First-principles data

formula  space group  system  functional  remark  result
La6CoZn2  P-62m  Cd substituting for Zn, 1 in 6  hybrid DFT (HSE06)  -  density of states within about 0.4 eV of the Fermi level 0.970 states/eV per atom
La$_2$Pt$_8$Cu$_2$AlGa$_3$  Pm, #6  -  DFT-PBEsol  -  density of states within about 0.4 eV of the Fermi level 0.422 states/eV per atom; energy of mixing from LaPt4CuAl2 and LaPt4CuGa2 in the R-3m structure -0.607 meV/atom
Sc3ZrSn2  P-4m2  neutral Zr vacancy, 24-atom cell  hybrid DFT (HSE06)  doubtful: the average over energy may be far from the value at the Fermi level itself, and can even change the other way  density of states within about 0.4 eV of the Fermi level 0.581 states/eV per atom
NbSn$_2$Se$_6$  C2/m, #12  -  r2SCAN+D3(BJ)-ATM  -  density of states within about 0.4 eV of the Fermi level 0.278 states/eV per atom
V$_8$Rh  I4/mmm, #139  titanium replacing vanadium (Ti$_{\mathrm{V}}$) (next to 8 V), 1/24 substitution  DFT-PBEsol  -  density of states within about 0.4 eV of the Fermi level 1.141 states/eV per atom
Co2Al2Si  P-3m1  -  DFT (LDA)  -  density of states within about 0.4 eV of the Fermi level 0.578 states/eV per atom
V$_3$Co  Pm$\bar{3}$n, #223  tungsten replacing vanadium (W$_{\mathrm{V}}$), 1/24 substitution  r2SCAN+rVV10  -  density of states within about 0.4 eV of the Fermi level 0.988 states/eV per atom
TiNi$_2$Al  P6$_3$/mmc, #194  neutral nickel on the titanium site (NiTi), supercell of 32 atoms  HISS  -  density of states within about 0.4 eV of the Fermi level 0.438 states/eV per atom